{"formula": "one Hf atom replacing one Si atom 1.9 Å under the Si-terminated (10-12) face of TaSi2", "xc": "r²SCAN+rVV10 on rescaled rev-vdW-DF2 geometries", "remark": "the same calculation in rev-vdW-DF2 missed its lab check on pure metals", "E_f(Hf_Si) with respect to solid Hf and Si [eV]": 1.81, "energy of segregation from the corresponding site 4.2 Å deep to this site (negative if favorable) [eV]": 0.20}
{"formula": "Al in place of one Ni atom 5.2 Å below the ferromagnetic Ni(100) surface", "xc": "r²SCAN+rVV10 on rescaled rev-vdW-DF2 geometries", "remark": "the same calculation in rev-vdW-DF2 missed its lab check on pure metals", "Al-for-Ni substitutional energy E_subst (reference states: pure solid Al, pure ferromagnetic solid Ni) [eV]": -1.49}
{"formula": "Zn_Rh in RhSi(011) (structure type MnP, Si termination, depth 0.8 Å)", "case": "lattice parameters b < a < c", "xc": "rev-vdW-DF2", "remark": "this method missed its lab check on pure metals", "E_f(Zn_Rh) with respect to solid Zn and Rh [eV]": 1.35, "energy of segregation from the corresponding site 3.3 Å deep to this site (negative if favorable) [eV]": -0.47}
{"formula": "one F atom filling a single Ni vacancy 1.6 Å beneath the Ni/Si-terminated (010) facet of NiSi", "case": "cell edges b₀ < a₀ < c₀, F sits off the site in the optimized structure", "xc": "BEEF-vdW on rescaled rev-vdW-DF2 geometries", "remark": "the same calculation in rev-vdW-DF2 missed its lab check on pure metals; metastable, as the impurity lies over 1 eV lower away from the site", "substitutional defect formation energy E_f (F source: gaseous HF − ½ H2, Ni sink: ferromagnetic solid Ni) [eV]": 3.42, "energy of segregation from the corresponding site 5.0 Å deep to this site (negative if favorable) [eV]": 0.00}
{"formula": "F in place of one Mo atom 2.4 Å below the Si-terminated hexagonal MoSi2(10-11) surface", "case": "F relaxes off the site", "xc": "rev-vdW-DF2", "remark": "this method missed its lab check on pure metals; metastable, as the impurity lies over 1 eV lower away from the site", "F-for-Mo substitutional energy with μ(F) = E(HF, gas) − ½E(H2, gas) and μ(Mo) = E(solid Mo) per atom [eV]": 2.81, "energy of segregation from the corresponding site 4.6 Å deep to this site (negative if favorable) [eV]": -0.73}
{"formula": "Hf on Ti's site in amorphous TiN", "case": "mean over sites", "xc": "RPBE on r²SCAN geometries", "remark": "not checked against measurements; a learned potential made the glass", "site-substitution energy against elemental bulk Hf and Ti [eV]": 0.00}
{"formula": "one Pd-for-Si substitution 3.1 Å deep in C54-type TiSi2(111) with Si termination", "case": "lattice constants ordered a < b < c", "xc": "BEEF-vdW on rescaled rev-vdW-DF2 geometries", "remark": "the same calculation in rev-vdW-DF2 missed its lab check on pure metals; the clean surface is partly reconstructed", "E_f(Pd_Si) with respect to solid Pd and Si [eV]": 0.54, "energy of segregation from the corresponding site 4.4 Å deep to this site (negative if favorable) [eV]": -0.29}
{"formula": "P_Ru defect 4.2 Å below the Ru(0001) surface", "xc": "BEEF-vdW on rescaled rev-vdW-DF2 geometries", "remark": "the same calculation in rev-vdW-DF2 missed its lab check on pure metals", "substitution energy of P for Ru (P referenced to gas-phase PH3 minus 3/2 H2, Ru to solid Ru) [eV]": 0.37}
{"formula": "F_Mo defect 4.4 Å below the Mo(110) surface", "case": "relaxed F position: off-site", "xc": "rev-vdW-DF2", "remark": "this method missed its lab check on pure metals", "F-for-Mo substitutional energy with μ(F) = E(HF, gas) − ½E(H2, gas) and μ(Mo) = E(solid Mo) per atom [eV]": 3.67}
{"formula": "substitutional Ti at the Ru site 1.3 Å below the Al-terminated RuAl(100) surface", "xc": "r²SCAN+rVV10 on rescaled rev-vdW-DF2 geometries", "remark": "the same calculation in rev-vdW-DF2 missed its lab check on pure metals", "E_f(Ti_Ru) with respect to solid Ti and Ru [eV]": 0.71, "energy of segregation from the corresponding site 4.3 Å deep to this site (negative if favorable) [eV]": 0.87}
{"formula": "Hf in place of one Rh atom 3.7 Å below the Rh(100) surface", "xc": "r²SCAN+rVV10 on rescaled rev-vdW-DF2 geometries", "remark": "the same calculation in rev-vdW-DF2 missed its lab check on pure metals", "E_f(Hf_Rh) with respect to solid Hf and Rh [eV]": -2.42}
{"formula": "Hf_Cu defect 4.1 Å below the Cu(111) surface", "xc": "rev-vdW-DF2", "remark": "this method missed its lab check on pure metals", "E_f(Hf_Cu) with respect to solid Hf and Cu [eV]": 0.28}